{"compound": "WMoS2Te2", "space_group": "No. 6", "method": "rev-vdW-DF2", "median optical transition energy [eV]": 3.340, "hole eff. mass (directional harmonic avg.) [mₑ]": 0.909, "G_VRH [GPa]": 34.37, "Young's modulus (Voigt–Reuss–Hill average) [GPa]": 84.36, "Poisson's ratio νH in the Hill approximation": 0.227}
{"compound": "CsKTeCl4I2", "space_group": "No. 119", "method": "GGA-PBEsol", "median optical transition energy [eV]": 4.504, "mixing energy relative to Cs2TeCl4I2 and K2TeCl4I2 in the I4/mmm structure [meV atom⁻¹]": 3.176}